Simulation summary

| compound | space group | theory | result |
|---|---|---|---|
| Hg2TeI2 | Cc | r²SCAN with spin-orbit coupling | fraction of the CBM spin texture along a single axis (r2SCAN) 82 %; valley splitting at the valence band maximum (r2SCAN) 0.000 meV |
| SrTa$_{2}$O$_{3}$(BO$_{3}$)$_{2}$ | #155 | r²SCAN with spin-orbit coupling | fraction of the CBM spin texture along a single axis (r2SCAN) 50 %; overall weight of one spin axis in the CB-edge spin texture with the r2SCAN meta-GGA 50 %; valley splitting at the valence band maximum (r2SCAN) 0.000 meV |